First-principles data

Formula  Symmetry  System  Method  net spin magnetization integrated over the cell [μB]  Largest single-site spin moment (m$_{max}$) [μB]  Maximum absolute site-resolved orbital moment m$_{orb}$ [μB]
chalcopyrite MgSiAs2  I-42d  Rh substituting for Mg, 1 in 16  PBEsol+SOC  0.990  0.376  0.045